DFT results

* gaseous ZnMe(SiCl3), name: methyl(trichlorosilyl)zinc: binary-encounter-Bethe (BEB) theory on Hartree-Fock orbitals with an ωB97M-V threshold (remark: not checked against measurements) total electron-impact ionization cross section at the peak 17.4 Å², electron energy E_max at peak ionization cross section 72 eV
* the W adatom on bcc W(321), ideal cut: GGA-PBEsol (remark: the same calculation in r2SCAN missed its lab check) diffusion barrier Em along [-111] 0.94 eV, activation energy Q for diffusion in the [-111] direction, including formation and migration 1.74 eV
* isolated Ca⁰–Tl⁰ atom pair, state: lowest found, energy reference: free atoms: scalar-relativistic PBE0 (remark: not checked against measurements; lacks spin-orbit coupling, which matters here) pair potential V(r) at r = 1 Å 182.0 eV, pair potential V(r) at r = 1.1 Å 121.8 eV, pair potential V(r) at r = 1.2 Å 82.97 eV, pair potential V(r) at r = 1.3 Å 57.34 eV, pair potential V(r) at r = 1.4 Å 40.03 eV, pair potential V(r) at r = 1.5 Å 28.06 eV
* gas-phase reaction Pt(acac)2 → Pt(acac) + acac, acac: acetylacetonate: a collision-limit estimate on ωB97M(2)//PBE0-D3(BJ) with Lindemann falloff (remark: not checked against measurements) log10 of the upper limit to the rate constant in s⁻¹ at 300 °C in 100 Pa of N2 -21.3